[r2SCAN] K2NiF4-type Sr2MoO4, ε_[001] = +1%, uniaxial: average transverse strain = -0.203 %
[SevenNet-0 (machine-learned potential)] Nb2Cr3 (#139): C11 = 306.0 GPa, C12 = 175.9 GPa, C13 = 171.5 GPa, C33 = 169.3 GPa, C44 = -67.50 GPa
[PET-OMAD-S (machine-learned potential)] bismuth nickelate (#161): volume = 11 Å³/atom
[PBEsol+DMFT] SmNi2Sb2 (#139) (remark: not the ground state): largest paramagnetic-state d-shell local moment at long times = 0.023 μB, largest instantaneous d-shell magnetic moment = 0.918 μB, quasiparticle mass enhancement = 1.154